At the r²SCAN level, K<sub>2</sub>SrNb<sub>6</sub>Cl<sub>18</sub> (space group R-3) shows an elastic tensor component C<sub>15</sub> of -5.0 GPa. According to r²SCAN, Na3Mn2US6 (space group C2/m) has an n-type DOS effective mass of 8.8 m0, a conduction-band effective DOS at room temperature of 6.6e+20 per cm³, a CB1–CB2 separation within the CBM spin channel of 0.01 eV, an exchange splitting between the conduction band minima of the two spin channels of 0.34 eV, a m<sub>h</sub> of 3.8 m0 and a valence-band density-of-states effective mass of 5.3 m0. According to r²SCAN, SrYAgS<sub>3</sub> (space group C2/m) has an E<sub>f</sub> of -1.88 eV per atom. At the r²SCAN level, Co<sub>5</sub>FeS<sub>8</sub> (space group F-43m) shows a K/G of 1.96, a longitudinal sound velocity of 6.15 km/s, a S-wave velocity V<sub>S</sub> of 3.39 km/s, an average speed of sound of 3.78 km/s, a Debye temp. of 453 K and a lower limit of lattice thermal conductivity of 1.2 W m-1 K-1. At the r²SCAN+rVV10 level, La7Bi3N2 (space group I4/mmm) (remark: metallic, and in good metals electrons carry most of the heat) shows a K/G of 2.03, a longitudinal sound velocity of 3.67 km/s, a S-wave velocity V<sub>S</sub> of 2.00 km/s, an average speed of sound of 2.23 km/s, a Debye temp. of 217 K and a lower limit of lattice thermal conductivity of 0.46 W m-1 K-1. According to r²SCAN, NiPdPt<sub>2</sub> (space group R-3m) has a magnetic moment on the nickel atom of 1.13 Bohr magnetons, a magnetic moment on the palladium atom of 0.32 Bohr magnetons and a magnetic moment on the platinum atom of 0.28 Bohr magnetons. At the r²SCAN + SOC level, HfZr<sub>2</sub>Fe<sub>3</sub> (space group P4/mmm) shows a magnetocrystalline anisotropy K of 1.60 MJ/m³ and an anisotropy energy E<sub>ani</sub> of 0.32 meV per magnetic atom. At the r²SCAN level, Ag3O (space group P21/m) shows a mean Bader basin volume V<sub>Bader</sub> of Ag of 16.5 Å3 and a mean Bader basin volume V<sub>Bader</sub> of O of 10.8 Å3. According to r²SCAN+U, CaMn<sub>2</sub>SbO<sub>4</sub> (space group C2/c) has an O 2p orbital occupancy per atom of 5.2 and a band center ε_2p − E<sub>F</sub> of occupied O states of -4.81 eV. According to r²SCAN+rVV10 shifted to the HSE06 gap, RbCu<sub>2</sub>TaSe<sub>4</sub> (space group Ama2) has a long-wavelength refractive index of 2.45, an ε<sub>∞</sub> of 6.02, an index of refraction at 589 nm of 2.67, an optical anisotropy Δn in the long-wavelength limit of 0.088, a double refraction for 589 nm light of 0.108 and a lowest photon energy with direct absorption coefficient α<sub>dir</sub> ≥ 1 μm⁻¹ of 2.79 eV. According to r²SCAN+rVV10, C<sub>28</sub>H<sub>18</sub>Eu<sub>2</sub>N<sub>4</sub>O<sub>16</sub>S<sub>2</sub> (space group P-1) has a S 3p contribution to N(E<sub>F</sub>) in states per eV per S atom of 0.001. According to r²SCAN, Gd<sub>2</sub>CoAl<sub>4</sub>Ge<sub>2</sub> (space group I4/mmm) has a bulk elastic modulus of 97 GPa. At the r²SCAN level, Ca2Rh3Si5 (space group C2/c) shows an elastic tensor component C<sub>44</sub> of 75.4 GPa, an elastic tensor component C<sub>55</sub> of 72.7 GPa, an elastic tensor component C<sub>66</sub> of 79.2 GPa, an elastic tensor component C<sub>15</sub> of 4.4 GPa, an elastic tensor component C<sub>25</sub> of 1.8 GPa and an elastic tensor component C<sub>35</sub> of -0.5 GPa. At the r²SCAN+rVV10 level, Ba2InSbAs (space group P21/m) shows a ρλ figure of merit along the worst transport axis of 83.1 ×10⁻¹⁶ Ω m². At the r²SCAN+U level, BiMn2O5 (space group Pbam) shows an elastic tensor component C<sub>44</sub> of 80.8 GPa, an elastic tensor component C<sub>55</sub> of 75.8 GPa and an elastic tensor component C<sub>66</sub> of 70.5 GPa. According to r²SCAN, Sc<sub>2</sub>MnFeGe<sub>2</sub>C (space group Cm) has a density of states at the Fermi energy of 0.38 per eV per atom.